Task: estimate the MACE-MPA-0 (machine-learned potential) result for CoPt2 (I4/mmm).
Answer: mean atomic volume 14.3 A^3/atom

Q: What does r2SCAN meta-GGA give for Ru2VTi3Si4 (No. 38) (+1.5% uniaxial strain along [010])?
A: The mean atomic volume is 14.4 A^3/atom.